Simulation summary

WMo4N5 [P-6m2], neutral N vacancy (site 2 of 3), 40-atom cell, from the pure elements
functional: optB88-vdW
remark: doubtful: it includes the strain energy of another functional's geometry
formation energy: 0.74 eV

stannite Cu₂HgGeS₄
functional: DFT-HSE06
theoretical widest gap near the Fermi level: 1.120 eV
theoretical gap between filled and empty levels: 1.120 eV
measured: Cu2HgGeS4 (high-temperature orthorhombic, Pmn21): band gap = 1.6 eV

Po6Bi2As4Se3 [C2/m]
functional: HSE06+D3(BJ)
remark: doubtful: it includes the strain energy of another functional's geometry
energy of mixing from Po2As2Se and Po2Bi2Se in the R-3m structure: 24.79 meV/atom

UMoC₂ [Pnma], (100) surface, 11.2 Å film
functional: r²SCAN+D3(BJ)-ATM
work function: 3.75 eV

WNi3 [Pm-3n], Pt substituting for Ni, 4.17% Pt
functional: DFT-r2SCAN
lattice constant a: 4.573 Å
mean distance from the doped site to its 14 nearest neighbours: 2.700 Å
change in volume per atom: 1.596 %

In2GaAs3 [R3], Fe substituting for Ga (site 1 of 2), 1 in 4
functional: DFT-HSE06
theoretical widest gap near the Fermi level: 0.541 eV
theoretical gap between filled and empty levels: 0.541 eV
net spin moment of the cell: 5 μB
largest spin moment on one atom: 3.767 μB

AlB2-type YB₂ [P6/mmm], P substituting for B, 1 in 16
functional: DFT-PBEsol
density of states within about 0.4 eV of the Fermi level: 0.305 states/eV per atom

NdB₃O₆ [C2/c], (010) surface, 8.0 Å film
functional: DFT-PBEsol
mean distance to the nearest neighbour: 1.424 Å
distance between the film's outermost nuclei: 11.44 Å
shortest distance between two atoms: 1.241 Å

MgAl₂B₆ [P6/mmm], (10-10) surface, 4.5 Å film
functional: MS-B86bl
remark: doubtful: it includes the strain energy of another functional's geometry
surface energy: 2.74 J/m²

Pt₃Ir₂Al [Cmmm]
functional: DFT-r2SCAN
density of states within about 0.4 eV of the Fermi level: 0.967 states/eV per atom

MgPdAuZn [F-43m], (110) surface, 11.1 Å film
functional: DFT-r2SCAN
theoretical band gap: 0.00 eV

Ba₉Ga₄ [I4/m]
functional: r²SCAN+SOC
density of states within about 0.4 eV of the Fermi level: 1.079 states/eV per atom

NbW2Ge2Si4 [I4mm]
functional: DFT-PBEsol
bulk modulus: 202 GPa

YGaSe₂ [R-3m], (11-20) surface, 4.0 Å film
functional: BEEF-vdW
theoretical smallest direct gap: 1.831 eV

Nb3Au [Pm-3n], Li substituting for Nb, 1 in 24
functional: DFT-r2SCAN
lattice constant a: 5.207 Å
mean distance from the doped site to its 14 nearest neighbours: 3.014 Å
change in volume per atom: -0.549 %

TaNi₆Cu₅ [P2/m], (001) surface, 12.2 Å film
functional: HSEsol
theoretical band gap: 0.00 eV

Zr₂RhCo [Cmcm]
functional: MACE-MPA-0 (machine-learned potential)
volume: 17.6 Å³ per atom

Hf₂TaRu [P4/mmm], (110) surface, 4.5 Å film
functional: DFT-HSE06
work function: 3.93 eV

Ca₂SnO₄ [Pbam], H substituting for O (5-fold site), 1 in 32
functional: MS2
remark: doubtful: it includes the strain energy of another functional's geometry
substitution energy: 5.43 eV

Ta₃Nb₂CN₄ [P3m1], neutral N vacancy (site 4 of 4), 40-atom cell
functional: DFT-PBEsol
density of states within about 0.4 eV of the Fermi level: 0.270 states/eV per atom

MgPd₆Ag₅ [C2/m], neutral Pd vacancy (next to 7 Ag, 1 Mg and 4 Pd), 36-atom cell
functional: rev-vdW-DF2
density of states within about 0.4 eV of the Fermi level: 0.494 states/eV per atom

delta-AuSn, Si substituting for Sn, 4.17% Si
functional: DFT-r2SCAN
lattice constant a: 4.331 Å
lattice constant c: 5.595 Å
mean distance from the doped site to its 6 nearest neighbours: 2.642 Å
change in volume per atom: -1.201 %

Nb₂WCN₂ [P-6m2], P substituting for N, 1 in 8
functional: optB88-vdW
density of states within about 0.4 eV of the Fermi level: 0.265 states/eV per atom

CrRh2Te4 [C2/m], (001) surface, 5.9 Å film
functional: DFT-r2SCAN
work function: 4.88 eV